Simulation summary

With r²SCAN, we obtain for Ca3Pd15Ag2 (Cmmm) a bulk modulus of 127 GPa.